Calculated properties

As10Te3 in R-3m by r²SCAN+rVV10 -> electronic density of states N(E_F) with SO coupling 0.09 per eV per atom
Sc2Pd5Si3 in Cmc21 by r2SCAN -> density of states at the Fermi energy 0.46 per eV per atom